| formula | symmetry | case | theory | remark | result |
|---|---|---|---|---|---|
| GaSe | - | sheet, 2L, parallel orientation, Se eclipsing Se | PBEsol+D3(BJ) | - | interlayer binding energy E_b of the two sheets 0.355 J/m2 |
| BiSbSe₂Te | - | sheet, double layer, interlayer rotation 180°, Se at the Te top site | LDA | - | valence band maximum below the vacuum level 5.47 eV |
| TiWAl₂Co₂ | Imm2 | 1/1 superlattice | PBE | - | density 8.369 g/cm³; mean nearest-neighbour distance 2.509 angstrom; lattice parameter a 4.875 angstrom; unit-cell edge length b 4.955 angstrom; c lattice constant 6.629 angstrom; mean interatomic distance between cobalt and its 6 nearest neighbouring atoms 2.413 angstrom |
| LaYCF | R-3m | 2 + 2 superlattice | PBEsol | - | density of states within about 0.4 eV of the Fermi energy 0.328 states/eV per atom |
| Li₂AgAuPd₂O₄ | Pmm2 | 2/2 superlattice | SevenNet-0 (machine-learned potential) | - | V/N 12.6 A^3/atom |
| FeCoPt2B4 | Pm | - | r2SCAN | - | density of states within about 0.4 eV of the Fermi energy 0.267 states/eV per atom |
| HfGeZr2O8 | P1 | 2 + 2 superlattice | HSE06 | - | calculated energy gap 5.24 eV |
| ordered Ba₀.₅Sr₀.₅Mg₂Bi₂ | P3̄m1 | 2/2 superlattice | HSE06@PBE | - | calculated energy gap 1.02 eV |
| CrSe₂ | - | sheet, two monolayers stacked with a 180° twist, selenium above selenium | r²SCAN+rVV10 | - | density of states within about 0.2 eV of the Fermi energy 0.596 states/eV per atom; spin polarization ratio near the Fermi energy 71.68 %; largest atomic spin magnetic moment 2.632 Bohr magnetons; interlayer binding energy E_b of the two sheets 0.218 J/m2 |
| hexagonal Ni₃N | - | - | PBEsol | - | ΔH_f -0.07 eV atom⁻¹ |
| PtSeTe | P3m1 | - | PBE | doubtful: it includes the strain energy of another functional's geometry | ΔH_f -0.33 eV atom⁻¹ |
| PbBr₂ | - | sheet, double layer, interlayer rotation 180°, Br over a subsurface Br site | r²SCAN+rVV10 | - | calculated energy gap 3.10 eV |